Simulation summary

α-cristobalite SiO2 (101) with silanol number α_OH = 4.9 nm⁻² (single silanols), C atom (bonded to H, 2 C and Y; one of 12 alike) of intact adsorbed Y(MeCp)3, surface coverage 0.61 nm⁻²; r2SCAN ΔSCF on r2SCAN+rVV10 geometries (remark: its lab check passed, but had no case like this); C 1s binding energy (referenced to the vacuum level of the adsorbate-free surface, calibrated to one measured line) 288.95 eV
bare monoclinic HfO2(-111), surface Hf atom (bonded to 6 O, and to Cl of the adsorbate; 1.3 Å below the adsorbate-free surface's top heavy atom) beside reacted HCl (split into Cl (on Hf) and H (on O)), coverage 0.76 per nm²; r2SCAN ΔSCF on r2SCAN+rVV10 geometries (remark: its lab check passed, but had no case like this; other products may be lower; less sure for a transition metal in a compound); XPS chemical shift of Hf 4f7/2 from the substrate component 0.11 eV; initial-state part of BE(Hf 4f7/2) − BE(substrate Hf 4f7/2) 0.06 eV; relaxation contribution to the Hf 4f7/2 chemical shift with respect to the substrate peak 0.05 eV
outward diffusion of H at the Rh(111) surface, 1.8 H atoms/nm², from its most stable site up to 2.15 Å deep to that on the surface; r2SCAN+rVV10 on rescaled rev-vdW-DF2 geometries (remark: the slab may have a lower magnetic state); zero-point-exclusive overall barrier height 0.02 eV
2H-MoSe2 (P63/mmc) with Nb on 4.17% of the Mo sites (6.7×10²⁰ cm⁻³), bulk layered crystal, periodic array of neutral dopants, at the undoped r2SCAN+rVV10 lattice, no spin-orbit coupling; LAK on r2SCAN+rVV10 geometries (remark: the same calculation in HSE06 missed its lab check; the sampled k-points may miss some valleys); optical effective mass of holes m*_opt 1.05 m₀; unscreened Drude plasma energy 0.941 eV
gas-phase dissociation SiMeBr3 → SiBr3 + CH3; B2GP-PLYP-D3(BJ)//ωB97X-D3(BJ) (remark: not checked against measurements); BDE at 0 K 3.75 eV
I* on Ni/Si-terminated NiSi(111); rev-vdW-DF2; smallest bond length between I of the adsorbate and Si of the surface 2.50 Å
isolated neutral F–Ni atom pair, energies in the center-of-mass system, collision at zero impact parameter, lowest state found; scalar-relativistic Hartree-Fock (remark: not checked against measurements); minimum internuclear distance at a collision energy of 1000 eV 0.3957 Å; minimum internuclear distance at a collision energy of 3000 eV 0.2521 Å
MgSiO3 with an amorphous structure, reaction Si-O + H2O → Si-OH + H-O of one molecule with one Si-O bond, single site picked for low TS energy, d(Si–O) = 1.55 Å, attacked Si coordination 4 O, leaving O coordination 1 Si + 1 Mg, ∠Si–O–Mg = 151°; PBE0-D3(BJ) on r2SCAN+rVV10 geometries (remark: a learned potential made the glass; the attacked bond doesn't fully break); calculated electronic gap of the cell at k = 0 in the transition state (TS) 6.14 eV; calculated Γ-point electronic gap of the cell in the reaction's final state 6.10 eV
(0001)-oriented hexagonal La2O3 with a hydroxylated surface carrying 10.0 OH sites per nm², C atom (in CH3O3S; bonded to 3 H and S) of the adsorbed product of the step OH* + MeSO3H → O3SMe* + H2O, surface coverage 0.83 nm⁻²; r2SCAN ΔSCF on r2SCAN+rVV10 geometries (remark: not checked against measurements; one of several forms of this termination; the surface is metastable, as it has a lower form; the product may have lower forms); initial-state part of the C 1s shift (relative to C bonded to 3 H and S in gaseous MeSO3H) -0.79 eV
clean (111) facet of Cu2O, ordered monolayer of the alcohol C4H10O (R-OH → RO* + H*, R = butyl, H* on a surface anion), coverage 3.23 molecules nm⁻², 1 per surface cell; rev-vdW-DF2 (remark: this kind of calculation missed its lab check; such changes were mostly too negative; a non-stoichiometric surface may be more stable; protons moved, so the layer isn't quite the equation's product; includes a rearrangement of the surface); work function shift ΔΦ on coating (vacuum-level step, excluding band bending) -1.88 eV
the gas-phase reaction Zn(CF3)2 → Zn(CF3) + CF3; a collision-limit estimate on r2SCAN-D4//PBE0-D3(BJ) (remark: not checked against measurements); upper bound on log10(k∞/s⁻¹) at 200 °C -10.7; upper bound on log10(k∞/s⁻¹) at 300 °C -5.5; upper bound on log10(k∞/s⁻¹) at 400 °C -1.8
surface reaction BH3* + F* ⟶ BH2* + HF* on the Mo(321) slab; rev-vdW-DF2; boron-hydrogen distance in the activated complex (bond being broken) 1.76 Å; H-F bond length in the transition state (forming bond) 1.17 Å; magnitude of the TS imaginary frequency with the slab atoms held fixed 981 cm^-1; q_Bader(ads) at the TS -1.15 e; ΔE_ZPE‡ for the forward reaction -0.09 eV
the gas-phase ion-pair formation e⁻ + iPrOH → (CH3)2COH⁺ + H⁻ + e⁻, parent molecule: isopropanol; r2SCAN-D4//ωB97X-D3(BJ) (remark: not checked against measurements); thermodynamic threshold energy at 0 K 9.23 eV
aqueous [Ru(NO3)(OH)(H2O)4]⁺, octahedral, doublet, ligand bound by 1 O; ligand, in any protonation state: nitrate; B3LYP-D4/C-PCM with 12 explicit outer waters; mean length of the bonds between Ru and ligand O 2.092 Å; mean Ru–OH bond distance 1.960 Å; average ruthenium–water bond length 2.082 Å; number of H-bonds donated by the solute to the outer waters 8; total number of HBs accepted from the outer solvating waters 4
amorphous InGaZnO4 (cooled at 3 K/ps), O atom (bonded to 2 In, 1 Ga and 1 Zn; 2.78 Å from the defect) at interstitial H (charge -1; as a hydroxyl; nearest metals Ga at 2.4 Å, Ga at 2.4 Å, Zn at 2.5 Å, In at 3.1 Å and In at 3.2 Å); r²SCAN (remark: such values missed their lab check; a learned potential made the glass; metals trap two of the electrons, and in HSE06 such forms are almost never as stable as charge +1; includes a lasting rearrangement of the glass); ¹⁷O quadrupole coupling C_Q (eQV_zz/h) -2.03 MHz; EFG tensor asymmetry 0.38
W5Si3 (I4/mcm), tungsten self-interstitial, displacing one Si atom from its lattice site; LAK + defect scattering theory (remark: not checked against measurements; less reliable, as a host atom has left its site; spin-orbit coupling would change it); Δρ_0,avg/c in the dilute limit 123 μΩ cm per at.%
amorphous Al2O3 with 7.2 OH per nm², reaction [C5H7O2]* + Hf(NMe2)4 → NMe2* + [C5H7O2]Hf(NMe2)3* (Hf(NMe2)4 = tetrakis(dimethylamido)hafnium) at a full inhibitor layer of acetylacetone (enol) (bound by Hacac + OH* → C5H7O2* + H2O; 3.6 per nm²), less one molecule per cell,, 1.11 nm² cell; rev-vdW-DF2//r2SCAN+rVV10 (remark: not checked against measurements; one patch of a glass that a learned potential made; the slab has a lower form); reaction energy from the separated reactants to the adsorbed products 0.58 eV
Ga-site-doped InGaZnO4 (R3m, Ti/(Ti + Ga) = 6.25 at.%, N_Ti = 7.7×10²⁰ cm⁻³), Ga/Zn layer-ordered crystal, periodic neutral dopants, pristine r2SCAN cell, no SOC; LAK on r2SCAN geometries (remark: the same calculation in HSE06 missed its lab check); calculated Δ(E_C − E_V) of the pristine host with the same density n of jellium-compensated electrons 0.010 eV; blue shift of the absorption edge of the undoped host at the same electron concentration in jellium 0.990 eV; Drude effective mass of the pure host with as many conduction electrons on a homogeneous positive background 0.393 m₀; Drude plasma frequency of the pristine host with the same electron concentration and a uniform compensating background 1.64 eV
the aqueous conversion of [Mn(NH3)(H2O)6]²⁺ (pentagonal bipyramidal, sextet) to [Mn(NH3)(H2O)5]²⁺ (octahedral, sextet), balanced by liquid water; PBE0-D3(BJ)/SMD//B3LYP-D4 with no outer waters (remark: not checked against measurements); standard Gibbs energy difference (products − reactants) at 25 °C -25.2 kJ/mol
Ti-doped (10-13)[1-210] symmetric tilt GB in hcp Ru, solute coverage of one atom per 0.67 nm²; GGA-PBEsol (remark: only its sign in r2SCAN was checked against measurements); free-surface minus interface segregation energy per solute atom (Rice-Wang, negative = embrittling), with the most stable site on either fracture surface -0.26 eV
gas-phase dissociation Mo(MeCp)(CO)2 → Mo(MeCp)(CO) + CO; ωB97M-V//ωB97X-D3(BJ) (remark: not checked against measurements; a ground state's spin is unsure); BDE at 0 K 1.95 eV
wurtzite AlN alloyed with Zn and Ti at 16.7% and 16.7% of the cation sites, respectively, (0001) film, +3% biaxial strain, one Al32Zn8Ti8N48 SQS; r2SCAN+rVV10; mean Z* of N normal to the c axis -2.69 e; Z*_33(N), mean, with axis 3 along c -2.92 e
gas-phase SiH3SiH⁺ production via e⁻ + SiH(SiH3)2 → SiH3SiH⁺ + SiH3 + 2e⁻; r2SCAN-D4//ωB97X-D3(BJ) (remark: not checked against measurements); thermodynamic threshold energy at 0 K 10.86 eV
organosilicate glass (SiCOH) in porous form (methyl:Si = 2:3, cell formula Si27C18O45H54), reaction Si-CH3 + HCl → Si-Cl + CH4 of one molecule with one Si-CH3 bond, at one 1.84 Å bond picked for a low transition state, with the attacked Si bonded to O at 1.61, O at 1.63, O at 1.63 and C at 1.84 Å, and the leaving C to 3 H and 1 Si at angles of 111°, 111° and 112° to the bond; PBE0-D3(BJ) on r2SCAN+rVV10 geometries (remark: the glass is a bond-switching model); calculated Γ-point band gap of the cell before the molecule is introduced 7.70 eV; calculated E_g(Γ) of the cell in the reactant complex 7.69 eV; calculated electronic gap of the cell at k = 0 in the transition state (TS) 6.42 eV; calculated Γ-point electronic gap of the cell in the reaction's final state 7.73 eV
Si(100)-(2×1), with one H on each dimer atom, Ti atom (in C6H18N3Ti; bonded to 3 N, and to Si of the surface) of the adsorbed product of the step Si-H* + Ti(NMe2)4 → Si-Ti(NMe2)3* + HNMe2, coverage 0.85 per nm²; PBEsol ΔSCF on r2SCAN+rVV10 geometries (remark: its lab check passed, but had no case like this; its calibration, in a metal, may not carry over; the product may have lower forms; less sure for a transition metal in a compound); Ti 2p3/2 binding energy (referenced to the vacuum level of the adsorbate-free surface, calibrated to one measured line) 460.04 eV
Si3N4, recoiling Si atom, β-Si3N4 structure, bonded to 4 N, 182-atom cell at 0 K, kicked along [-0.23 -0.31 0.54 1], 41° from pointing at a bonded neighbour, on a line that passes 0.8 Å from the N atom 3.8 Å ahead, one trajectory after a recoil of 56.3 eV; r2SCAN molecular dynamics; PKA displacement magnitude Δr(t = 36.22 fs) 3.33 Å; PKA displacement magnitude Δr(t = 56.3 fs) 3.66 Å; PKA displacement magnitude Δr(t = 83.27 fs) 3.96 Å; PKA displacement magnitude Δr(t = 124.15 fs) 3.72 Å; PKA displacement magnitude Δr(t = 184.66 fs) 3.74 Å; PKA displacement magnitude Δr(t = 277.88 fs) 3.94 Å
W (Im-3m), N atoms dispersed at random in the lattice interstices, concentration of 12.0 per 100 host sites; GGA-PBEsol; density ρ 18.8 g/cm^3; relative volume difference from the pristine crystal with the same number of sites (uncertain by 0.5 percentage points or more) 5.5 %
isolated neutral Cr–Pd atom pair, lowest-lying state found, measured from the free-atom dissociation limit; scalar-relativistic CCSD(T) (remark: not checked against measurements; less sure, as one determinant describes the pair poorly); two-body interaction energy at 1.5 Å separation 10.04 eV; two-body interaction energy at 1.6 Å separation 5.458 eV; two-body interaction energy at 1.8 Å separation 0.807 eV
solid Hf(C5H4Me)2Cl2, crystalline molecular solid, Pnma symmetry, primitive-cell Z = 4; rev-vdW-DF2 (remark: this method missed its lab check on differences between like compounds; probably too high, as the crystal has no thermal expansion or disorder); entropy change on sublimation at 298 K and 1 bar 219 J/(mol K)
[RuF(OH)2(H2O)3]+ (solvent: water), triplet state, octahedral geometry; B3LYP-D4/C-PCM with no outer waters; O-H bond distance (most positive H) 0.975 Å; zero-point vibrational energy 278.9 kJ/mol; CN_Ru 6
an isolated pair of neutral Ru atoms, lowest electronic state found, relative to the separate atoms; scalar-relativistic CCSD(T) (remark: not checked against measurements); two-body interaction energy at 0.5 Å separation 2783.5 eV; two-body interaction energy at 0.6 Å separation 1586.0 eV; two-body interaction energy at 0.7 Å separation 931.4 eV; two-body interaction energy at 0.8 Å separation 538.0 eV; two-body interaction energy at 0.9 Å separation 312.1 eV; two-body interaction energy at 1 Å separation 184.1 eV
wurtzite CoO(0001) with 5.7 bridging OH per nm² (a model of cobalt's native oxide), carrying the product of MoCl5 → MoCl4* + Cl*, reaction MoCl4* + H2 → MoHCl3* + HCl, lateral cell area: 1.40 nm²; optB88-vdW//r2SCAN+rVV10 (remark: not checked against measurements; a lower path may exist; a spin crossing wasn't calculated; the precursor's own reaction is doubtful; this method nearly closes the oxide's gap); activation barrier from the adsorbed state 0.87 eV; saddle-point energy relative to the isolated reactants 0.87 eV